Computed values

Formula & Theory & Remark & Peak forward tunneling current density [log₁₀ of A/cm²] & Tunnelling current density under 0.3 V reverse bias [log₁₀ of A/cm²] \\
\hline
rock salt MgS & Kwant, on bands from HSE06 with spin-orbit coupling & or less, for an indirect gap, without phonons & -6 & -6 \\